Relaxed structures from a DFT study of Bi on As's site at the As core of the Frank partial of vacancy type in GaAs (F-43m)

They can include metastable forms and reference structures, such as a clean host or a free molecule. Learned potentials proposed many of the starting structures, and made any amorphous part.

The defect in the dipole's cell (As307BiGa308), relaxed in r2SCAN:
616
Lattice="21.3215 -21.2769 -1.8854 20.0624 21.2769 1.9412 0 0 16.0337" pbc="T T T"
As 23.969 -11.874 0.05
Ga 26.286 -11.035 0.029
As 26.29 -8.578 0.032
Ga 28.537 -7.611 0.008
As 33.068 -7.448 0.033
Ga 7.862 -6.649 0.042
As 28.512 -5.203 0.022
Ga 24.008 -4.541 0.041
As 7.91 -4.184 0.031
Ga 30.555 -3.879 0.035
Ga 10.287 -3.672 -0.041
Ga 3.352 -2.962 0.03
As 24.102 -2.108 0.039
Ga 29.542 -1.697 0.035
Ga 26.365 -1.223 0.022
As 3.494 -0.475 0.042
As 37.708 -0.355 0.049
As 19.101 -18.343 0.09
Ga 21.487 -17.58 0.094
As 21.581 -15.117 0.072
Ga 23.939 -14.338 0.062
Ga 16.945 -14.102 0.076
As 17.001 -11.637 0.069
Ga 19.346 -10.948 0.064
Ga 12.431 -10.409 0.076
As 19.379 -8.498 0.062
As 12.447 -7.956 0.087
Ga 21.7 -7.753 0.052
Ga 14.814 -7.392 0.058
Ga 35.274 -6.259 0.052
As 21.708 -5.308 0.053
As 14.848 -4.961 0.06
Ga 17.193 -4.328 0.066
As 35.279 -3.733 0.05
Ga 37.638 -2.851 0.055
As 17.247 -1.909 0.089
Ga 19.56 -1.172 0.068
Ga 12.706 -0.603 0.097
Ga 14.958 2.119 0.213
As 12.602 1.735 0.855
Ga 9.469 7.584 1.809
As 14.106 7.673 1.927
As 9.529 10.042 1.881
Ga 11.685 11.342 1.915
Ga 27.449 -14.263 2.047
As 27.467 -11.767 2.048
Ga 29.683 -10.61 2.021
As 29.759 -8.15 2.034
Ga 25.149 -7.763 2.039
Ga 31.892 -6.778 2.042
As 25.151 -5.312 2.041
Ga 27.41 -4.384 2.026
As 31.888 -4.269 2.041
As 4.492 -3.852 2.034
Ga 6.88 -3.204 2.05
Ga 34.054 -2.933 2.048
As 27.728 -1.953 2.03
Ga 22.995 -1.247 2.047
As 7.148 -0.706 2.049
As 34.065 -0.306 2.04
Ga 4.804 0.309 2.026
Ga 31.874 0.993 2.029
As 22.99 1.18 2.045
Ga 25.297 1.954 2.032
As 4.933 2.817 2.034
As 32.156 3.475 2.021
Ga 34.54 4.03 2.023
As 25.303 4.36 2.023
As 18.547 4.523 2.045
Ga 27.648 4.926 2.02
Ga 20.833 5.303 2.026
As 7.348 6.211 1.959
As 34.651 6.516 2.012
As 27.726 7.358 2.004
As 20.849 7.741 1.993
Ga 30.104 7.861 2.007
Ga 23.162 8.477 1.997
Ga 16.351 8.592 1.964
As 30.125 10.317 1.998
As 23.187 10.92 1.982
As 16.313 11.033 1.951
Ga 25.527 11.598 1.988
Ga 18.618 11.869 1.964
As 25.56 14.043 1.977
As 18.637 14.324 1.955
Ga 20.977 15.103 1.966
As 21.043 17.563 1.958
As 22.658 -18.408 2.111
Ga 17.933 -17.491 2.094
As 25.113 -15.145 2.072
As 18.061 -15.012 2.08
Ga 20.422 -14.277 2.078
As 20.478 -11.814 2.067
As 13.548 -11.339 2.07
Ga 22.814 -11.043 2.056
Ga 15.899 -10.717 2.073
As 22.841 -8.585 2.053
As 15.923 -8.267 2.073
As 8.959 -7.574 2.053
Ga 18.269 -7.622 2.066
Ga 11.31 -6.976 2.065
As 18.295 -5.185 2.07
As 11.328 -4.495 2.071
Ga 20.608 -4.452 2.059
Ga 13.734 -4.118 2.067
As 20.689 -2.016 2.062
As 13.707 -1.722 2.078
Ga 16.085 -1.075 2.081
Ga 38.949 0.454 2.051
As 16.257 1.316 2.09
Ga 18.525 2.093 2.063
Ga 7.312 3.643 2.123
Ga 14.036 5.281 2.147
As 11.62 4.786 2.572
As 12.741 1.506 3.374
As 10.865 6.91 3.673
Ga 12.912 8.3 3.911
As 12.895 10.727 3.926
As 15.149 14.254 3.944
As 17.502 17.599 3.949
As 19.966 20.876 3.949
As 26.278 -8.569 4.05
As 12.451 -7.943 4.045
Ga 28.511 -7.576 4.03
As 33.074 -7.463 4.044
As 28.497 -5.179 4.039
Ga 24.012 -4.542 4.048
Ga 30.553 -3.875 4.042
As 35.279 -3.735 4.05
Ga 3.349 -2.965 4.03
Ga 29.54 -1.694 4.018
Ga 26.368 -1.228 4.044
As 3.494 -0.48 4.005
Ga 1.155 0.395 3.999
As 30.534 0.501 4.038
Ga 35.358 0.515 4.036
As 26.399 1.152 4.045
Ga 15.041 2.113 4.024
As 35.614 3.046 4.031
Ga 3.719 3.651 4.01
As 28.737 4.117 4.042
As 21.92 4.452 4.038
Ga 31.124 4.478 4.037
Ga 24.225 5.191 4.043
As 31.212 6.935 4.017
Ga 33.575 7.479 4.019
As 24.274 7.621 4.001
As 17.446 7.781 3.989
Ga 26.613 8.273 3.988
Ga 19.741 8.586 3.999
As 26.643 10.706 3.986
As 19.75 11.033 3.976
Ga 29.017 11.245 3.999
Ga 15.136 11.778 3.953
Ga 22.075 11.792 3.983
As 22.115 14.247 3.973
Ga 24.467 14.955 3.983
Ga 17.467 15.131 3.957
Ga 19.87 18.399 3.957
As 19.096 -18.344 4.105
Ga 21.479 -17.582 4.113
As 21.576 -15.119 4.087
Ga 23.932 -14.339 4.077
Ga 16.943 -14.107 4.082
As 23.958 -11.873 4.065
As 17.001 -11.642 4.074
Ga 26.268 -11.027 4.051
Ga 19.346 -10.949 4.071
Ga 12.438 -10.396 4.06
As 19.38 -8.499 4.068
Ga 21.702 -7.754 4.059
Ga 14.814 -7.371 4.084
Ga 7.861 -6.651 4.062
Ga 35.275 -6.262 4.058
As 21.711 -5.309 4.06
As 14.839 -4.934 4.094
Ga 17.19 -4.324 4.076
As 7.902 -4.182 4.072
Ga 37.636 -2.85 4.063
As 24.104 -2.109 4.053
As 17.246 -1.905 4.067
Ga 19.56 -1.166 4.056
Ga 12.706 -0.78 4.133
As 37.707 -0.354 4.053
As 19.563 1.264 4.092
Ga 21.862 2.019 4.05
As 8.542 2.615 4.088
As 15.197 4.505 4.1
Ga 17.454 5.348 4.052
Ga 10.267 -3.647 4.172
Ga 8.244 0.106 4.152
Ga 11.023 3.098 4.248
As 10.351 -1.226 4.814
Ga 28.613 1.828 4.8
Ga 9.558 7.336 5.794
As 9.597 9.884 5.834
As 7.346 6.154 5.902
As 14.001 7.529 5.94
Ga 11.685 11.318 5.928
Ga 27.493 -14.304 6.048
As 27.486 -11.796 6.037
Ga 29.714 -10.661 5.959
As 29.772 -8.183 6.005
Ga 31.89 -6.777 6.039
Ga 27.408 -4.372 6.047
As 31.887 -4.265 6.046
As 4.467 -3.854 6.042
As 27.746 -1.946 6.046
As 34.125 -0.337 6.048
Ga 4.661 0.338 6.032
Ga 31.933 0.872 6.039
Ga 25.224 1.913 6.04
As 4.944 2.822 6.003
As 32.152 3.411 6.029
Ga 7.37 3.602 6.042
Ga 34.524 4.02 6.034
As 25.347 4.341 6.028
Ga 27.675 5.061 6.025
Ga 20.819 5.292 6.045
As 34.648 6.508 6.025
As 27.713 7.457 6.012
As 20.863 7.734 5.999
Ga 30.108 7.881 6.015
Ga 16.257 8.517 5.982
Ga 23.173 8.48 6.004
As 30.134 10.333 6.006
As 23.19 10.92 5.99
As 16.285 10.981 5.963
Ga 25.534 11.581 5.997
Ga 18.594 11.843 5.976
As 25.562 14.033 5.99
As 18.626 14.306 5.964
Ga 20.968 15.094 5.973
As 21.038 17.556 5.963
As 22.683 -18.406 6.115
Ga 17.925 -17.489 6.102
As 25.135 -15.147 6.076
As 18.056 -15.01 6.089
Ga 20.415 -14.274 6.086
As 20.474 -11.811 6.077
As 13.539 -11.319 6.076
Ga 22.807 -11.039 6.067
Ga 15.898 -10.73 6.078
As 22.838 -8.581 6.064
As 15.925 -8.285 6.076
Ga 25.144 -7.751 6.052
As 8.976 -7.581 6.063
Ga 18.268 -7.627 6.074
Ga 11.36 -7.094 6.075
As 25.149 -5.303 6.054
As 18.292 -5.192 6.076
As 11.412 -4.666 6.08
Ga 20.604 -4.459 6.065
Ga 13.745 -4.008 6.099
Ga 6.834 -3.173 6.066
Ga 34.069 -2.949 6.054
As 20.662 -2.025 6.068
As 13.854 -1.562 6.142
Ga 22.973 -1.258 6.055
Ga 16.204 -1.031 6.088
As 6.919 -0.642 6.086
Ga 38.955 0.451 6.06
As 22.945 1.168 6.051
As 16.055 1.371 6.134
Ga 18.389 2.109 6.08
As 18.521 4.535 6.076
Ga 13.906 5.08 6.072
As 12.113 3.437 6.38
As 10.381 -1.188 7.341
Ga 28.614 1.83 7.273
As 10.708 6.866 7.846
Ga 12.834 8.205 7.936
As 12.876 10.666 7.936
Ga 26.281 -11.027 8.04
As 26.287 -8.572 8.047
Ga 28.536 -7.609 8.023
As 33.068 -7.452 8.048
As 28.511 -5.201 8.038
As 7.916 -4.175 8.048
Ga 10.279 -3.62 7.981
Ga 3.352 -2.958 8.047
Ga 26.365 -1.222 8.039
Ga 8.331 0.206 7.963
Ga 1.156 0.398 8.036
As 30.533 0.501 8.038
As 26.4 1.157 8.035
As 8.589 2.823 8.047
As 35.61 3.043 8.039
Ga 3.762 3.652 8.007
As 28.737 4.123 8.013
As 21.934 4.449 8.04
Ga 31.125 4.479 8.018
Ga 24.235 5.191 8.015
As 31.212 6.937 8.017
Ga 33.572 7.493 8.023
As 24.274 7.62 8.013
As 17.453 7.78 7.982
Ga 26.613 8.271 8.033
Ga 19.747 8.583 7.992
As 26.641 10.703 8.012
As 19.751 11.031 7.981
Ga 29.014 11.241 8.01
Ga 15.112 11.758 7.957
Ga 22.076 11.791 7.99
As 15.141 14.244 7.952
As 22.111 14.245 7.98
Ga 24.461 14.954 7.987
Ga 17.462 15.127 7.964
As 17.501 17.598 7.956
Ga 19.874 18.4 7.966
As 19.988 20.878 7.958
As 19.095 -18.343 8.105
Ga 21.478 -17.579 8.106
As 21.578 -15.116 8.087
Ga 23.936 -14.335 8.075
Ga 16.944 -14.102 8.094
As 23.966 -11.871 8.065
As 17.001 -11.637 8.086
Ga 19.346 -10.948 8.082
Ga 12.432 -10.407 8.092
As 19.379 -8.498 8.079
As 12.449 -7.952 8.102
Ga 21.7 -7.752 8.07
Ga 14.815 -7.389 8.074
Ga 7.867 -6.645 8.059
Ga 35.273 -6.261 8.068
As 21.709 -5.307 8.07
As 14.848 -4.957 8.076
Ga 24.008 -4.54 8.059
Ga 17.193 -4.327 8.082
Ga 30.554 -3.878 8.052
As 35.278 -3.735 8.066
Ga 37.636 -2.852 8.072
As 24.102 -2.107 8.057
As 17.247 -1.909 8.105
Ga 29.542 -1.696 8.052
Ga 19.561 -1.172 8.085
Ga 12.701 -0.591 8.114
As 3.493 -0.473 8.06
As 37.706 -0.357 8.066
Ga 35.357 0.512 8.061
As 19.569 1.258 8.053
Ga 21.866 2.016 8.056
As 15.116 4.523 8.116
Ga 17.393 5.35 8.08
Ga 14.954 2.119 8.235
Ga 10.735 4.357 8.159
As 12.598 1.74 8.896
Ga 9.472 7.572 9.803
As 14.098 7.66 9.94
As 9.533 10.031 9.892
Ga 11.685 11.337 9.928
Ga 27.45 -14.264 10.04
As 27.467 -11.768 10.049
Ga 29.684 -10.612 10.027
As 29.759 -8.151 10.046
Ga 27.41 -4.384 10.044
As 4.504 -3.838 10.048
Ga 6.893 -3.172 10.049
As 27.728 -1.953 10.047
As 7.172 -0.657 10.04
Ga 4.81 0.317 10.038
Ga 31.873 0.993 10.047
Ga 25.298 1.954 10.049
As 4.964 2.819 10.026
As 32.155 3.475 10.038
Ga 7.375 3.606 10.019
Ga 34.538 4.029 10.041
As 25.305 4.36 10.041
Ga 27.649 4.926 10.037
Ga 20.837 5.304 10.039
As 7.357 6.189 9.954
As 34.651 6.515 10.029
As 27.727 7.358 10.021
As 20.852 7.743 10.009
Ga 30.105 7.86 10.024
Ga 23.165 8.48 10.013
Ga 16.344 8.587 9.979
As 30.127 10.316 10.015
As 23.191 10.923 9.998
As 16.31 11.028 9.967
Ga 25.53 11.602 10.005
Ga 18.615 11.867 9.981
As 25.564 14.05 9.994
As 18.637 14.322 9.972
Ga 20.977 15.103 9.983
As 21.043 17.563 9.975
As 22.66 -18.408 10.111
Ga 17.933 -17.491 10.111
As 25.114 -15.145 10.08
As 18.061 -15.012 10.097
Ga 20.422 -14.277 10.094
As 20.479 -11.814 10.085
As 13.549 -11.341 10.084
Ga 22.814 -11.043 10.073
Ga 15.9 -10.717 10.089
As 22.841 -8.585 10.071
As 15.924 -8.267 10.089
Ga 25.149 -7.763 10.057
As 8.962 -7.576 10.067
Ga 18.27 -7.622 10.084
Ga 11.311 -6.97 10.076
Ga 31.892 -6.779 10.055
As 25.151 -5.312 10.059
As 18.295 -5.185 10.087
As 11.327 -4.487 10.079
Ga 20.609 -4.453 10.077
As 31.888 -4.27 10.057
Ga 13.734 -4.113 10.082
Ga 34.054 -2.933 10.064
As 20.689 -2.016 10.079
As 13.707 -1.717 10.092
Ga 22.995 -1.247 10.065
Ga 16.085 -1.075 10.097
As 34.064 -0.306 10.058
Ga 38.946 0.454 10.067
As 22.99 1.18 10.062
As 16.257 1.317 10.109
Ga 18.525 2.094 10.078
As 18.552 4.523 10.054
Ga 14.003 5.268 10.142
As 11.579 4.75 10.551
As 12.743 1.504 11.415
As 10.857 6.89 11.676
Ga 12.905 8.286 11.922
As 12.893 10.718 11.939
Ga 28.513 -7.579 12.045
Ga 3.35 -2.965 12.043
Ga 29.54 -1.695 12.034
As 3.495 -0.48 12.014
Ga 1.157 0.395 12.01
Ga 15.044 2.115 12.046
As 8.552 2.612 12.024
As 35.614 3.046 12.049
Ga 3.722 3.651 12
As 31.212 6.935 12.034
Ga 33.576 7.477 12.035
As 24.275 7.621 12.018
As 17.448 7.784 12.002
Ga 26.614 8.273 12.004
Ga 19.743 8.589 12.014
As 26.644 10.707 12.003
As 19.753 11.036 11.991
Ga 29.019 11.243 12.015
Ga 15.133 11.774 11.969
Ga 22.079 11.797 12
As 15.148 14.251 11.96
As 22.121 14.253 11.989
Ga 24.475 14.965 12
Ga 17.466 15.129 11.973
As 17.5 17.598 11.965
Ga 19.868 18.398 11.973
As 19.964 20.875 11.964
As 19.103 -18.344 12.119
Ga 21.489 -17.584 12.124
As 21.58 -15.12 12.102
Ga 23.936 -14.342 12.09
Ga 16.943 -14.107 12.099
As 23.961 -11.876 12.08
As 17.001 -11.642 12.091
Ga 19.347 -10.95 12.089
Ga 26.274 -11.035 12.062
Ga 12.439 -10.401 12.072
As 26.281 -8.575 12.064
As 19.38 -8.5 12.086
As 12.452 -7.949 12.053
Ga 21.703 -7.755 12.077
As 33.073 -7.462 12.058
Ga 14.814 -7.373 12.099
Ga 7.86 -6.653 12.071
Ga 35.275 -6.261 12.073
As 21.712 -5.31 12.078
As 28.498 -5.181 12.055
As 14.84 -4.935 12.108
Ga 24.012 -4.543 12.066
Ga 17.19 -4.324 12.092
As 7.902 -4.184 12.069
Ga 30.553 -3.876 12.058
As 35.279 -3.735 12.066
Ga 37.637 -2.85 12.079
As 24.104 -2.11 12.07
As 17.246 -1.905 12.083
Ga 19.56 -1.166 12.073
Ga 26.367 -1.228 12.062
As 37.707 -0.354 12.07
As 30.534 0.5 12.056
Ga 35.357 0.515 12.053
As 26.399 1.151 12.063
As 19.564 1.265 12.108
Ga 21.863 2.019 12.066
As 28.737 4.117 12.06
As 15.201 4.509 12.087
As 21.919 4.453 12.054
Ga 31.124 4.477 12.055
Ga 24.225 5.192 12.06
Ga 17.456 5.351 12.055
Ga 10.27 -3.66 12.185
Ga 12.709 -0.788 12.153
Ga 8.249 0.104 12.165
Ga 11.028 3.111 12.278
As 10.355 -1.244 12.83
Ga 28.613 1.827 12.817
Ga 9.555 7.337 13.787
As 9.594 9.887 13.845
Ga 7.314 3.632 13.932
As 7.335 6.173 13.898
Ga 11.684 11.319 13.939
Ga 29.714 -10.662 13.974
As 29.773 -8.184 14.021
Ga 4.66 0.329 14.043
As 4.919 2.818 13.994
As 32.153 3.411 14.047
As 25.345 4.341 14.045
Ga 27.673 5.06 14.042
As 34.649 6.508 14.042
As 14.009 7.542 13.955
As 27.712 7.456 14.029
As 20.862 7.734 14.015
Ga 30.107 7.88 14.032
Ga 16.264 8.524 13.996
Ga 23.172 8.479 14.02
As 30.134 10.332 14.023
As 23.19 10.92 14.006
As 16.288 10.986 13.978
Ga 25.533 11.58 14.012
Ga 18.596 11.846 13.991
As 25.562 14.032 14.006
As 18.628 14.308 13.98
Ga 20.969 15.095 13.988
As 21.039 17.557 13.978
As 22.688 -18.406 14.132
Ga 17.931 -17.49 14.119
As 25.136 -15.148 14.092
As 18.059 -15.01 14.106
Ga 20.419 -14.277 14.103
Ga 27.492 -14.308 14.066
As 20.477 -11.813 14.094
As 27.488 -11.8 14.054
As 13.538 -11.319 14.093
Ga 22.811 -11.042 14.084
Ga 15.898 -10.731 14.095
As 22.84 -8.583 14.081
As 15.924 -8.286 14.092
Ga 25.147 -7.758 14.069
As 8.973 -7.583 14.077
Ga 18.268 -7.627 14.091
Ga 11.362 -7.114 14.084
Ga 31.891 -6.777 14.055
As 25.151 -5.308 14.071
As 18.291 -5.193 14.093
As 11.416 -4.693 14.085
Ga 20.604 -4.459 14.082
Ga 27.409 -4.375 14.063
As 31.888 -4.265 14.063
Ga 13.745 -4.018 14.115
As 4.457 -3.867 14.056
Ga 6.824 -3.206 14.064
Ga 34.07 -2.949 14.071
As 20.661 -2.025 14.084
As 27.746 -1.948 14.063
Ga 22.972 -1.258 14.072
Ga 16.205 -1.032 14.105
As 6.904 -0.69 14.071
As 34.125 -0.336 14.066
Ga 38.957 0.452 14.076
Ga 31.933 0.872 14.056
As 22.944 1.168 14.068
As 16.061 1.371 14.15
Ga 25.223 1.913 14.057
Ga 18.392 2.111 14.096
Ga 34.525 4.02 14.051
As 18.515 4.537 14.087
Ga 13.952 5.097 14.072
Ga 20.814 5.293 14.059
As 13.857 -1.572 14.159
As 12.169 3.469 14.39
Ga 28.613 1.829 15.29
As 10.401 -1.264 15.354
As 10.716 6.956 15.861
Ga 8.315 -0.003 15.981
Ga 3.767 3.652 16.022
As 28.736 4.123 16.029
Ga 31.124 4.479 16.035
Ga 24.23 5.19 16.032
As 31.212 6.937 16.034
Ga 33.572 7.493 16.04
As 24.272 7.619 16.03
As 17.454 7.781 15.999
Ga 12.857 8.24 15.953
Ga 26.611 8.269 16.05
Ga 19.747 8.583 16.009
As 12.882 10.689 15.952
As 26.639 10.701 16.028
As 19.75 11.03 15.998
Ga 29.011 11.241 16.026
Ga 15.12 11.769 15.974
Ga 22.073 11.787 16.007
As 22.106 14.24 15.997
As 15.144 14.251 15.968
Ga 24.454 14.944 16.003
Ga 17.465 15.131 15.98
As 17.504 17.601 15.972
Ga 19.877 18.402 15.982
As 19.991 20.879 15.973
Ga 1.158 0.398 16.052
As 30.533 0.5 16.055
Ga 35.358 0.513 16.078
As 26.4 1.156 16.051
As 19.569 1.259 16.07
Ga 21.866 2.016 16.073
Bi 8.707 2.767 16.066
As 35.614 3.044 16.055
As 21.927 4.45 16.057
As 15.123 4.526 16.14
Ga 17.398 5.351 16.1
Ga 10.915 4.519 16.184
